DFT results

a-Al2O3 slab with 7.2 surface OH per nm², reaction O-H* + BuCCH → O-(BuCCH·H)* (BuCCH = 1-hexyne), cell footprint 1.11 nm² / optB88-vdW//r2SCAN+rVV10 (remark: r2SCAN+rVV10 missed its lab check on barriers; includes a surface proton's move; one patch of a glass that a learned potential made; other bonds change too; the slab has a lower form) / energy barrier with respect to the adsorbed state: 1.43 eV
a-TiO2 slab with 4.1 surface OH per nm², reaction MoO2(acac)2 → MoO2(acac)* + acac* (MoO2(acac)2 = bis(acetylacetonato)dioxomolybdenum), cell footprint 1.46 nm² / ωB97M-V//r2SCAN+rVV10 (remark: r2SCAN+rVV10 missed its lab check on barriers; a higher saddle may lie on the way; a lower, reacted state exists; an unconfirmed saddle; one patch of a glass that a learned potential made) / energy barrier with respect to the adsorbed state: 0.76 eV